Simulation summary

A15 Mo3Pt in Pm-3n, Nb substituting for Mo, 1 in 24
functional: rMS-RPBEl
density of states within about 0.4 eV of the Fermi level: 0.986 states/eV per atom

cubic Sc2AgGa in Fm-3m, no. 225, neutral Ag antisite on the Sc site (Ag_Sc), 32-site supercell
functional: HSE06
density of states within about 0.4 eV of the Fermi level: 0.459 states/eV per atom

orthorhombic UWB4 in Cmmm, no. 65, substitutional Zr on the U site (Zr_U), site fraction 1/4
functional: HSE12
density of states within about 0.4 eV of the Fermi level: 0.226 states/eV per atom
spin polarisation near the Fermi level: -6.32 %
largest spin moment on one atom: 1.633 μB

monoclinic ZrTi5NbN7 in Cm, no. 8, substitutional O on the N site (O_N) (site 1 of 7), site fraction 1/21
functional: r2SCAN
density of states within about 0.4 eV of the Fermi level: 0.412 states/eV per atom

hexagonal Zr3Co2Ga4 in P-6, no. 174, neutral Ga antisite on the Co site (Ga_Co) (next to 3 Ga and 6 Zr), 27-site supercell
functional: r2SCAN
density of states within about 0.4 eV of the Fermi level: 0.386 states/eV per atom

trigonal Ca2Pt6Si3 in P31m, no. 157, substitutional Sn on the Si site (Sn_Si), site fraction 1/9
functional: WC
density of states within about 0.4 eV of the Fermi level: 0.398 states/eV per atom

hexagonal Ti4BiN2S in P-6m2, no. 187, neutral missing Ti atom (v_Ti) (site 2 of 2), 32-site supercell
functional: r2SCAN
density of states within about 0.4 eV of the Fermi level: 0.519 states/eV per atom

orthorhombic SrLa5Ag6 in Cmmm, no. 65
functional: HSE06
density of states within about 0.4 eV of the Fermi level: 0.719 states/eV per atom

tetragonal Ti2CrPt2CuAl2 in P-4m2, no. 115
functional: r2SCAN
density of states within about 0.4 eV of the Fermi level: 0.439 states/eV per atom

orthorhombic MnAu14Ge in Amm2, no. 38
functional: HSE06
density of states within about 0.4 eV of the Fermi level: 0.297 states/eV per atom
spin polarisation near the Fermi level: -1.54 %
largest spin moment on one atom: 4.539 μB

Ti in Fm-3m, Ta substituting for Ti, 1 in 27
functional: r2SCAN
density of states within about 0.4 eV of the Fermi level: 1.543 states/eV per atom

ScHf3Al8 in P3m1, neutral Hf vacancy (next to 12 Al, 1 Hf and 3 Sc), 36-atom cell
functional: MS-PBEl
density of states within about 0.4 eV of the Fermi level: 0.387 states/eV per atom

tetragonal Hf2NbSb in P4/mmm, no. 123, substitutional Zr on the Nb site (Zr_Nb), site fraction 1/8
functional: BLYP
density of states within about 0.4 eV of the Fermi level: 0.738 states/eV per atom

rhombohedral Ti6NbMoC4 in R3m, no. 160, neutral Nb antisite on the Ti site (Nb_Ti) (site 2 of 2), 24-site supercell
functional: PBEsol
density of states within about 0.4 eV of the Fermi level: 0.726 states/eV per atom

1T-tantalum disulfide, substitutional Na on the Ta site (Na_Ta), x_Na = 25%
functional: optB88-vdW
density of states within about 0.4 eV of the Fermi level: 0.301 states/eV per atom

monoclinic Hf4S5Se2Te in Cm, no. 8, neutral missing Hf atom (v_Hf) (next to 3 S, 1 Se and 2 Te), 24-site supercell
functional: r2SCAN+D3(BJ)
remark: doubtful: the average over energy may be far from the value at the Fermi level itself, and can even change the other way
density of states within about 0.4 eV of the Fermi level: 0.027 states/eV per atom

trigonal HfTiGe in P31m, no. 157, neutral missing Ge atom (v_Ge) (next to 3 Hf and 6 Ti), 27-site supercell
functional: HSE06
density of states within about 0.4 eV of the Fermi level: 0.393 states/eV per atom

hexagonal Hf2Fe3Sn in P63/mmc, no. 194
functional: r2SCAN+SOC
density of states within about 0.4 eV of the Fermi level: 0.521 states/eV per atom
largest spin moment on one atom: 2.118 μB
largest orbital moment on one atom, in size: 0.079 μB

tetragonal LaZr2Ir2 in I4/mmm, no. 139, neutral La antisite on the Zr site (La_Zr), 25-site supercell
functional: r2SCAN+SOC
density of states within about 0.4 eV of the Fermi level: 0.710 states/eV per atom

tetragonal YbCuAs2 in P4/nmm, no. 129, substitutional Sn on the As site (Sn_As) (8-fold site), site fraction 1/16
functional: r2SCAN
remark: doubtful
density of states within about 0.4 eV of the Fermi level: 2.203 states/eV per atom

tetragonal Sr2Rh2GeSi in P4mm, no. 99
functional: PBEsol+U
density of states within about 0.4 eV of the Fermi level: 0.522 states/eV per atom

trigonal MgYRh in P31m, no. 157
functional: r2SCAN-L
density of states within about 0.4 eV of the Fermi level: 0.557 states/eV per atom

tetragonal BaV2P2 in I4/mmm, no. 139, substitutional Mo on the vanadium site (Mo_V), site fraction 1/10
functional: LDA
density of states within about 0.4 eV of the Fermi level: 0.673 states/eV per atom

Pd3Ni4Ge4 in Imm2
functional: PBEsol
density of states within about 0.4 eV of the Fermi level: 0.435 states/eV per atom

rhombohedral Sc4C2Bi in R-3m, no. 166, substitutional Ge on the Bi site (Ge_Bi), site fraction 1/4
functional: HISS
density of states within about 0.4 eV of the Fermi level: 0.374 states/eV per atom

tetragonal Pd5ZnBi in P4/mmm, no. 123, substitutional Sb on the Bi site (Sb_Bi), site fraction 1/4
functional: mBEEF
density of states within about 0.4 eV of the Fermi level: 0.523 states/eV per atom

A15 Nb3Ir
functional: HISS
density of states within about 0.4 eV of the Fermi level: 0.444 states/eV per atom

rhombohedral Hf8CN4 in R-3m, no. 166
functional: r2SCAN
density of states within about 0.4 eV of the Fermi level: 0.417 states/eV per atom

trigonal VSnS2Se2 in P-3m1, no. 164, substitutional In on the Sn site (In_Sn), site fraction 1/4
functional: r2SCAN+D3(BJ)
density of states within about 0.4 eV of the Fermi level: 0.474 states/eV per atom
spin polarisation near the Fermi level: 53.11 %
net spin moment of the cell: 3.597 μB
largest spin moment on one atom: 1.330 μB

rhombohedral BaMgAgGa in R3m, no. 160
functional: PBEsol
density of states within about 0.4 eV of the Fermi level: 0.632 states/eV per atom

cubic CuGaGe in F-43m, no. 216
functional: r2SCAN+rVV10
remark: doubtful
density of states within about 0.4 eV of the Fermi level: 0.311 states/eV per atom

orthorhombic ZrNbMo in Imma, no. 74
functional: rev-vdW-DF2
density of states within about 0.4 eV of the Fermi level: 1.074 states/eV per atom